Si3Ge2Sn (I-4m2, no. 119) | HISS | theoretical largest energy gap near the Fermi level: 0.918 eV | theoretical energy of the lowest unoccupied state relative to the highest occupied state: 0.918 eV
SrAuP (P-6m2, no. 187) | rev-vdW-DF2 | density of states N(E) averaged over approximately EF ± 0.4 eV: 0.186 states/eV per atom
MnFePtNi (Imm2, no. 44), substitutional Li on the Ni site, 1 in 8 | r2SCAN meta-GGA | density of states N(E) averaged over approximately EF ± 0.4 eV: 0.890 states/eV per atom | spin polarisation in the vicinity of the Fermi level: -2.84 % | net magnetic moment of the simulation cell (spin only): 0.407 μB | largest atomic spin magnetic moment: 3.643 μB
Si5C3 (P3m1, no. 156), neutral antisite C on the Si sublattice (site 5 of 5), 32-atom cell | SCAN | density of states N(E) averaged over approximately EF ± 0.4 eV: 0.131 states/eV per atom
Cu2HgSnTe4 (I-42m), Zr substituting for Hg, 1 in 4 | r2SCAN+D3(BJ) | substitution energy E_sub: -0.57 eV
Ag3AlGa2S6 (P31m, no. 157) | HSE06 hybrid DFT | isotropic shear modulus μ (Hill approximation): 26.90 GPa | VRH Young's modulus: 72.44 GPa | excess enthalpy over a mechanical mixture of P3m1 AgAlS2 and P3m1 AgGaS2: 1.098 meV per atom | Poisson's ratio (Voigt–Reuss–Hill average): 0.346 | polycrystalline P-wave velocity: 4.765 km s⁻¹ | vt (polycrystal): 2.310 km s⁻¹
MgCr5Se8 (I-4m2, no. 119), substitutional Mo on the Cr site (4-fold site), 1 in 10 | MACE-MPA-0 (machine-learned potential) | substitution energy E_sub: 1.51 eV
Lu2TlF7 (1 0 0) (Cmmm, no. 65), 6.9 Å film | r2SCAN meta-GGA | CBM depth below vacuum: 2.28 eV
Ca2Y2Au3 (R-3m) | r2SCAN meta-GGA | E_form: -0.75 eV/atom
Hf3ZrPd2 (P4mm, no. 99) | LAK | density of states N(E) averaged over approximately EF ± 0.4 eV: 0.623 states/eV per atom
WPd3 (I4/mmm, no. 139) | r2SCAN-L | density of states N(E) averaged over approximately EF ± 0.2 eV: 0.665 states/eV per atom | mean Fermi velocity ⟨vF⟩: 3.927 10⁵ m/s
FeCoPt2 (I4/mmm), (100) surface, 5.7 Å film | HSE06 hybrid DFT (remark: doubtful: it includes the strain energy of another functional's geometry) | E_surf: 2.23 J m⁻²
SrTa2O6 (11-20) (P-31m, no. 162), 7.9 Å film | HSE06 hybrid DFT | E_surf: 0.97 J m⁻²
BaMnAl3 (Pm-3m, no. 221) | mBEEF | density of states N(E) averaged over approximately EF ± 0.4 eV: 0.381 states/eV per atom
Ir2Al3 (P-3m1, no. 164), neutral Ir self-interstitial, 45-atom cell, Al-rich | OFR2 (remark: doubtful: it includes the strain energy of another functional's geometry) | ΔEf: -0.09 eV
MgCr5S8 (I-4m2), neutral Mg interstitial, 28-atom cell | DFT-LDA | density of states N(E) averaged over approximately EF ± 0.4 eV: 0.257 states/eV per atom | spin polarisation in the vicinity of the Fermi level: 54.18 % | net magnetic moment of the simulation cell (spin only): 33.79 μB | largest atomic spin magnetic moment: 3.982 μB
Rb2OsCl4Br2 (1 0 0) (I4/mmm, no. 139), 10.7 Å film | HSE06 hybrid DFT (remark: doubtful: this k-mesh is coarse for a metal) | ionisation energy: 6.41 eV
LuCuO2 (11-20) (R-3m, no. 166), 6.8 Å film | HSE06 hybrid DFT | E_surf: 1.04 J m⁻²
SrCoSeO6 (P312, no. 149) | r2SCAN meta-GGA | a: 4.847 Å | c lattice constant: 5.443 Å
Sc2HfIr3 (1 1 0) (P4/mmm, no. 123), 8.8 Å film | r2SCAN meta-GGA | electron work function: 4.25 eV
Ti2FeIr (P4/mmm) | DFT (PBEsol) (remark: without LO-TO splitting) | highest Γ-point phonon frequency: 358 1/cm
SnGeSiC7 (Cm, no. 8) | GFN1-xTB (tight binding) | reciprocal of the direction-averaged inverse hole effective mass: 0.639 mₑ
VW (Pm-3m, no. 221), neutral B in an interstitial position, 32-atom cell, W-rich | PET-OMAD-S (machine-learned potential) | ΔEf: 0.84 eV
WCrMn4 (F-43m, no. 216), neutral antisite Cr on the W sublattice, 24-atom cell, from the pure elements | r2SCAN+rVV10 (remark: doubtful: the cells may differ in a second way, such as a distortion that only some of them made, so their differences needn't come from the stated change) | ΔEf: 0.90 eV
LiCuGa2Se4 (I-42m, no. 121), substitutional Te on the Se site, 12.5% Te | HSE06 hybrid DFT | a: 5.607 Å | c lattice constant: 11.81 Å | average distance from the impurity site to the 4 nearest atoms: 2.607 Å
A15 V3Pd (Pm-3n), Si substituting for V, 1 in 24 | r2SCAN meta-GGA | substitution energy E_sub: -0.90 eV
Ag6Zn6Sn (C2/m, no. 12), substitutional Cu on the Ag site (site 3 of 3), 1 in 12 | r2SCAN meta-GGA (remark: doubtful: the cells may differ in a second way, such as a distortion that only some of them made, so their differences needn't come from the stated change) | a: 10.86 Å | b-axis length: 8.763 Å | c lattice constant: 5.074 Å | average distance from the impurity site to the 14 nearest atoms: 2.909 Å | change in cell volume per atom: -0.897 %
CsKMgSnS4 (I222, no. 23) | r2SCAN meta-GGA | volume: 27.9 Å³/atom
Fe10GaSn5 (Immm, no. 71) | DFT (PBEsol) | E_form: 0.11 eV/atom
Nb2Se (P4/nmm, no. 129) | DFT-LDA (remark: doubtful: it includes the strain energy of another functional's geometry) | E_form: -0.56 eV/atom
Ti4N3 (I4/mmm, no. 139) | PET-OMAD-S (machine-learned potential) | isotropic shear modulus μ (Hill approximation): 121.5 GPa | VRH Young's modulus: 306.8 GPa | elastic stiffness constant C11: 452.8 GPa | elastic stiffness constant C12: 102.8 GPa | elastic stiffness constant C13: 108.1 GPa | elastic stiffness constant C33: 397.8 GPa
InGaAs2 (P-4m2, no. 115) | HSE06 hybrid DFT | theoretical largest energy gap near the Fermi level: 0.687 eV | theoretical energy of the lowest unoccupied state relative to the highest occupied state: 0.687 eV; vs lab value: Ga0.5In0.5As (alloy): band gap 0.8 eV (polycrystal, 100 K, direct, n = 5e16 to 2.5e18 cm-3, photoconductivity)